First-principles data

| Compound | Space group | Theory | Remark | Magnetic moment per atom [μB/atom] |
|---|---|---|---|---|
| Y4Ru4O13F | Imm2 | r2SCAN | - | 0.00 |
| BaAl2Ge2 | Pnma | r2SCAN+rVV10 | - | 0.00 |
| CaAl2Se2S2 | Cccm | r2SCAN+rVV10 | - | 0.00 |
| TiV2Si6 | C222 | r2SCAN | - | 0.00 |
| DyPoBr | Pmmn | r2SCAN+rVV10 | 4f moments left out | 0.00 |
| TiPt2Cu | P4/mmm | r2SCAN+rVV10 | the magnetic order is undecided | 0.00 |
| LaAg4Cd8 | I4/mmm | r2SCAN+rVV10 | - | 0.00 |
| DyCu3Mn4O12 | Im-3 | r2SCAN | 4f moments left out | 0.50 |
| Au3HfTe4 | C2/m | r2SCAN | - | 0.00 |
| HgO2 | C2/m | HSE06 | - | 0.00 |
| Th3Pb | Pm-3m | r2SCAN | - | 0.00 |
| Eu3Rh | Pnma | r2SCAN | - | 5.50 |
| Sc4Ga2O | I4/mmm | r2SCAN+rVV10 | - | 0.00 |
| Rb4OsO4 | C2/m | r2SCAN | - | 0.00 |
| Tl4SnI6 | P4/mnc | r2SCAN+rVV10 | - | 0.00 |
| CaGaGeH | P3m1 | r2SCAN | - | 0.00 |